DFT results

formula & symmetry & method & remark & residual resistivity per at.% excess Zr in the dilute limit, with Si vacancies at the 4c Si site having another Si as nearest neighbor at 2.39 Å [micro-ohm cm] \\
\hline
ZrSi2 & Cmcm & PBEsol + defect scattering theory & not checked against measurements; may not be converged with the cell's size & 94.8 \\